Simulation summary

Formula, Space group, Case, Functional, Result
stannite CdCu2SiTe4, -, "H_i, in the growth that favours it most", r2SCAN+rVV10 with HSE06 band edges, formation energy with Fermi level at valence band top (charge +1) 1.36 eV; formation energy with Fermi level at valence band top (charge -1) 2.19 eV
NbTi3N4(100), Pm-3m, terminated by TiNbN2 over Ti2N2, r2SCAN, work function 2.7 eV